Calculated properties

r2SCAN+rVV10 shifted to the HSE06 gap predicts that K2Pa2NpSe6 in C2/m, no. 12 has a n(0) of 3.13, a high-frequency dielectric constant of 9.78, an index of refraction n for 589 nm light of 2.54, a double refraction at long wavelengths of 1.298, a birefringence (λ = 589 nm) of 0.526 and an absorption threshold for vertical transitions at α = 1 μm⁻¹ of 0.39 eV.
r2SCAN+rVV10 shifted to the HSE06 gap predicts that Na3Nd2ErTe6 in C2/m, no. 12 has a n(0) of 2.64, a high-frequency dielectric constant of 6.95, an index of refraction n for 589 nm light of 3.01, a double refraction at long wavelengths of 0.177, a birefringence (λ = 589 nm) of 0.332 and an absorption threshold for vertical transitions at α = 1 μm⁻¹ of 2.72 eV.
r2SCAN+rVV10 shifted to the HSE06 gap predicts that TaCu3Po2Se2 in Cmm2, no. 35 has a n(0) of 3.01, a high-frequency dielectric constant of 9.03, an index of refraction n for 589 nm light of 3.63, a double refraction at long wavelengths of 0.202, a birefringence (λ = 589 nm) of 0.332 and an absorption threshold for vertical transitions at α = 1 μm⁻¹ of 2.15 eV.
r2SCAN+rVV10 shifted to the HSE06 gap predicts that C12H13NO4S in P-1, no. 2 has a n(0) of 1.76, a high-frequency dielectric constant of 3.11, an index of refraction n for 589 nm light of 1.81, a double refraction at long wavelengths of 0.323, a birefringence (λ = 589 nm) of 0.376 and an Abbe number of 24.
r2SCAN shifted to the HSE06 gap gives Na4IrO4 in I4/m, no. 87 a n(0) of 2.00, a high-frequency dielectric constant of 3.98, an index of refraction n for 589 nm light of 2.18, a double refraction at long wavelengths of 0.374, a birefringence (λ = 589 nm) of 0.519 and an absorption threshold for vertical transitions at α = 1 μm⁻¹ of 2.42 eV.
r2SCAN+U shifted to the HSE06 gap gives BaMoSbO6 in P312 a n(0) of 2.03, a high-frequency dielectric constant of 4.11, an index of refraction n for 589 nm light of 2.13, a double refraction at long wavelengths of 0.099, a birefringence (λ = 589 nm) of 0.173 and an absorption threshold for vertical transitions at α = 1 μm⁻¹ of 2.36 eV.
r2SCAN shifted to the HSE06 gap gives Tb2Cu(SO4)2(OH)4 in P2_1/c, no. 14 a n(0) of 1.67, a high-frequency dielectric constant of 2.80, an index of refraction n for 589 nm light of 1.69, a double refraction at long wavelengths of 0.019, a birefringence (λ = 589 nm) of 0.022 and an Abbe number of 63.
r2SCAN shifted to the HSE06 gap predicts that ZnPuF6·3H2O in C2/c, no. 15 has a n(0) of 1.56, a high-frequency dielectric constant of 2.44, an index of refraction n for 589 nm light of 1.58, a double refraction at long wavelengths of 0.039, a birefringence (λ = 589 nm) of 0.042 and an Abbe number of 48.
r2SCAN shifted to the HSE06 gap predicts that Pr3WO6(BO3) in P6_3, no. 173 has a n(0) of 2.01, a high-frequency dielectric constant of 4.06, an index of refraction n for 589 nm light of 2.05, a double refraction at long wavelengths of 0.031, a birefringence (λ = 589 nm) of 0.036 and an Abbe number of 35.
r2SCAN+rVV10 shifted to the HSE06 gap predicts that PbHgI2 in R3m, no. 160 has a n(0) of 2.51, a high-frequency dielectric constant of 6.32, an index of refraction n for 589 nm light of 2.78, a double refraction at long wavelengths of 0.091, a birefringence (λ = 589 nm) of 0.148 and an absorption threshold for vertical transitions at α = 1 μm⁻¹ of 2.77 eV.
r2SCAN+rVV10 shifted to the HSE06 gap predicts that α-MgCl2 in R-3m has a n(0) of 1.71, a high-frequency dielectric constant of 2.92, an index of refraction n for 589 nm light of 1.73, a double refraction at long wavelengths of 0.023, a birefringence (λ = 589 nm) of 0.024 and an Abbe number of 53. When MgCl2 (R-3m) is measured, the refractive index is 1.675 (at 589 nm).
r2SCAN shifted to the HSE06 gap gives Ca3CdON2 in P4/mmm, no. 123 a n(0) of 2.40, a high-frequency dielectric constant of 5.75, an index of refraction n for 589 nm light of 2.70, a double refraction at long wavelengths of 0.507, a birefringence (λ = 589 nm) of 0.734 and an absorption threshold for vertical transitions at α = 1 μm⁻¹ of 2.23 eV.
r2SCAN+U+rVV10 shifted to the HSE06 gap predicts that Tl3AgMn2Cl8 in P-3m1 has a n(0) of 1.90, a high-frequency dielectric constant of 3.60, an index of refraction n for 589 nm light of 1.94, a double refraction at long wavelengths of 0.105, a birefringence (λ = 589 nm) of 0.117 and an Abbe number of 27.
r2SCAN+rVV10 shifted to the HSE06 gap predicts that C13H9IN2O2 in P-1 has a n(0) of 1.93, a high-frequency dielectric constant of 3.71, an index of refraction n for 589 nm light of 2.03, a double refraction at long wavelengths of 0.457, a birefringence (λ = 589 nm) of 0.553 and an Abbe number of 9.7.
r2SCAN+rVV10 shifted to the HSE06 gap gives SrCeCuSe2S in Cmcm, no. 63 a n(0) of 2.37, a high-frequency dielectric constant of 5.60, an index of refraction n for 589 nm light of 2.47, a double refraction at long wavelengths of 0.063, a birefringence (λ = 589 nm) of 0.073 and an absorption threshold for vertical transitions at α = 1 μm⁻¹ of 2.91 eV.
r2SCAN+rVV10 shifted to the HSE06 gap predicts that RbCuIrCl6 in C2, no. 5 has a n(0) of 1.97, a high-frequency dielectric constant of 3.87, an index of refraction n for 589 nm light of 2.69, a double refraction at long wavelengths of 0.273, a birefringence (λ = 589 nm) of 1.498 and an absorption threshold for vertical transitions at α = 1 μm⁻¹ of 1.81 eV.
r2SCAN+rVV10 shifted to the HSE06 gap predicts that Sr2ScGaSe5 in Cmc2_1, no. 36 has a n(0) of 2.52, a high-frequency dielectric constant of 6.35, an index of refraction n for 589 nm light of 2.75, a double refraction at long wavelengths of 0.072, a birefringence (λ = 589 nm) of 0.116 and an absorption threshold for vertical transitions at α = 1 μm⁻¹ of 2.31 eV.
r2SCAN shifted to the HSE06 gap predicts that Bi2Ti2O7 in C2/m, no. 12 has a n(0) of 2.22, a high-frequency dielectric constant of 4.94, an index of refraction n for 589 nm light of 2.30, a double refraction at long wavelengths of 0.041, a birefringence (λ = 589 nm) of 0.052 and an Abbe number of 21.
r2SCAN+rVV10 shifted to the HSE06 gap gives Cs2PdICl3 in Amm2, no. 38 a n(0) of 1.79, a high-frequency dielectric constant of 3.20, an index of refraction n for 589 nm light of 1.85, a double refraction at long wavelengths of 0.244, a birefringence (λ = 589 nm) of 0.311 and an absorption threshold for vertical transitions at α = 1 μm⁻¹ of 3.13 eV.
r2SCAN shifted to the HSE06 gap gives Cs2ZnPdF6 in Fm-3m, no. 225 a n(0) of 1.68, a high-frequency dielectric constant of 2.82, an index of refraction n for 589 nm light of 1.71, an Abbe number of 26, an absorption threshold for vertical transitions at α = 1 μm⁻¹ of 3.70 eV and a computed E_onset − Eg of 0.41 eV.
r2SCAN shifted to the HSE06 gap predicts that SnTeO4 in Pnc2, no. 30 has a n(0) of 2.23, a high-frequency dielectric constant of 4.97, an index of refraction n for 589 nm light of 2.32, a double refraction at long wavelengths of 0.173, a birefringence (λ = 589 nm) of 0.211 and an Abbe number of 17.
r2SCAN shifted to the HSE06 gap gives PbZnP2O7 in P2_1/c, no. 14 a n(0) of 1.78, a high-frequency dielectric constant of 3.18, an index of refraction n for 589 nm light of 1.81, a double refraction at long wavelengths of 0.025, a birefringence (λ = 589 nm) of 0.026 and an Abbe number of 47.
r2SCAN+U+rVV10 shifted to the HSE06 gap gives CdVCl4 in C2/m, no. 12 a n(0) of 1.87, a high-frequency dielectric constant of 3.49, an index of refraction n for 589 nm light of 1.91, a double refraction at long wavelengths of 0.080, a birefringence (λ = 589 nm) of 0.094 and an Abbe number of 33.
r2SCAN+U shifted to the HSE06 gap gives SrW2O6 in C2/m a n(0) of 2.14, a high-frequency dielectric constant of 4.58, an index of refraction n for 589 nm light of 2.53, a double refraction at long wavelengths of 0.392, a birefringence (λ = 589 nm) of 0.982 and an absorption threshold for vertical transitions at α = 1 μm⁻¹ of 1.94 eV.
r2SCAN+U+rVV10 shifted to the HSE06 gap gives HgCoCl4 in P-42c, no. 112 a n(0) of 1.86, a high-frequency dielectric constant of 3.46, an index of refraction n for 589 nm light of 1.91, a double refraction at long wavelengths of 0.015, a birefringence (λ = 589 nm) of 0.018 and an Abbe number of 21.
r2SCAN shifted to the HSE06 gap predicts that K2YbBe2F8 in R-3m, no. 166 has a n(0) of 1.44, a high-frequency dielectric constant of 2.06, an index of refraction n for 589 nm light of 1.44, a double refraction at long wavelengths of 0.005, a birefringence (λ = 589 nm) of 0.004 and an Abbe number of 65.
r2SCAN shifted to the HSE06 gap predicts that Zr2Ni2AlSb in I-42d, no. 122 has a n(0) of 4.51, a high-frequency dielectric constant of 20.4, an index of refraction n for 589 nm light of 4.70, a double refraction at long wavelengths of 0.008, a birefringence (λ = 589 nm) of 0.413 and an absorption threshold for vertical transitions at α = 1 μm⁻¹ of 0.77 eV.
r2SCAN shifted to the HSE06 gap gives AgBiCr2O8 in P-3m1, no. 164 a n(0) of 2.23, a high-frequency dielectric constant of 4.96, an index of refraction n for 589 nm light of 2.36, a double refraction at long wavelengths of 0.044, a birefringence (λ = 589 nm) of 0.100 and an Abbe number of 11.
r2SCAN+rVV10 shifted to the HSE06 gap predicts that Rb2CoS2 in Ibam, no. 72 has a n(0) of 1.91, a high-frequency dielectric constant of 3.63, an index of refraction n for 589 nm light of 1.96, a double refraction at long wavelengths of 0.143, a birefringence (λ = 589 nm) of 0.177 and an Abbe number of 20.
r2SCAN+rVV10 shifted to the HSE06 gap predicts that RbTl3U2S6 in C2/m, no. 12 has a n(0) of 2.45, a high-frequency dielectric constant of 5.99, an index of refraction n for 589 nm light of 2.66, a double refraction at long wavelengths of 0.117, a birefringence (λ = 589 nm) of 0.140 and an absorption threshold for vertical transitions at α = 1 μm⁻¹ of 2.31 eV.
r2SCAN shifted to the HSE06 gap predicts that Sm4Si2O7S3 in I4_1/amd, no. 141 has a n(0) of 2.17, a high-frequency dielectric constant of 4.70, an index of refraction n for 589 nm light of 2.24, a double refraction at long wavelengths of 0.002, a birefringence (λ = 589 nm) of 0.000 and an Abbe number of 22.
r2SCAN+U shifted to the HSE06 gap predicts that CoFeSbO6 in P-31c has a n(0) of 2.54, a high-frequency dielectric constant of 6.48, an index of refraction n for 589 nm light of 2.96, a double refraction at long wavelengths of 0.119, a birefringence (λ = 589 nm) of 0.058 and an absorption threshold for vertical transitions at α = 1 μm⁻¹ of 1.99 eV.